Calculated properties

ordered In0.75Ga0.25Se0.75S0.25 (P3m1) (biaxial ε∥ = -4.5%, (0001) plane) was studied in PBE+D3(BJ) (remark: without LO-TO splitting), where its highest Γ-point phonon frequency equals 302 cm⁻¹.

Within DFT-r2SCAN, Y2O2Se (I4/mmm) is found to have a computed energy gap of 2.62 eV.

Within PBE+D3, LiCaGaAs2 (P3m1) (-3.6% biaxial strain in the (0001) plane) (remark: without LO-TO splitting) is found to have a highest Γ-point phonon frequency of 418 cm⁻¹.

Within DFT-PBE, YIn2Al2N5 (Cm) is found to have a CBM effective mass of 0.22 m_e.

Within DFT-r2SCAN, TaTi2C2Si (P3m1) ([1-100], [11-20] shear strain component = +1.5%) is found to have a ΔE vs. the undeformed cell of 0.998 meV per atom and a shear stress σs of 1.771 GPa.

the Nb-Sn-Bi compound NbSnBi (Cc) was studied in DFT-PBE, where its average DOS within approximately ±0.4 eV of the Fermi level equals 0.461 states/eV per atom.

the potassium molybdenum fluoride K3MoF6 (Fm-3m) was studied in DFT-PBEsol, where its magnetization M equals 0.30 μB per atom.

Within LAK, Co6PtNi (P-6m2) is found to have a computed energy gap of 0.00 eV.

Zn2HfSnO6 (R3) (+1.2% biaxial strain in the (11-20) plane) was studied in DFT-PBEsol, where its strain along the (11-20) plane normal equals -1.049 %.

Within PET-OMat-S (machine-learned potential), ordered Sc0.6In0.4N (R-3m) is found to have a bulk elastic modulus of 177 GPa.

Al3As2Sb (P3m1) was studied in DFT-r2SCAN, where its G_VRH equals 39.74 GPa, its Young's modulus (Voigt–Reuss–Hill average) equals 99.65 GPa, its single-crystal elastic constant C11 equals 126.6 GPa, its single-crystal elastic constant C12 equals 39.98 GPa and its single-crystal elastic constant C13 equals 33.79 GPa.

ordered Si0.5Ge2.5N4 (Cc) (biaxial ε∥ = -2.4%, (001) plane) was studied in DFT (LDA), where its computed energy gap equals 3.12 eV.

Within DFT-PBEsol, the niobium tungsten oxide Nb3WO8 (Cmmm) (biaxial ε∥ = +0.75%, (100) plane) is found to have an average DOS within approximately ±0.4 eV of the Fermi level of 0.471 states/eV per atom, a ΔE vs. the undeformed cell of 2.173 meV per atom and a mean biaxial stress (tension positive) of 4.459 GPa.

Within DFT-r2SCAN, the silver barium tin sulfide Ag2BaSnS4 (C2/m) is found to have a formation energy from the elements of -0.75 eV per atom.

Within DFT-PBEsol, the titanium chromium nitride TiCrN2 (P4/mmm) is found to have a magnetization M of 0.60 μB per atom.

Within DFT-PBE, TlGaPAs (Pmm2) is found to have a computed energy gap of 0.00 eV.